{"compound": "Mn at the Σ7 (111) twist grain boundary in fcc Cu", "system": "substituting for Cu, 2.58 solute atoms per nm²", "method": "r2SCAN meta-GGA", "remark": "the solute changed the boundary's structure", "minimum Mn-Cu distance [Å]": 2.47, "net Bader charge of the Mn solute atom [e]": 0.70, "expansion normal to the boundary relative to the clean boundary [Å]": 0.04, "magnetic moment at the Mn solute site [μ_B]": 3.89}